Calculated properties

Crystal & Symmetry & Method & Remark & Formation energy referenced to the Pmmn phases of MgCu2O3 and MgCo2O3 [meV per atom] \\
\hline
MgCoCuO3 & Pmn21 & BEEF-vdW & doubtful: it includes the strain energy of another functional's geometry & 12.35 \\
Mg2CoCu3O6 & #6 & PET-OMat-S (machine-learned potential) & doubtful: the cell and its end members may not have kept one structure & 20.69 \\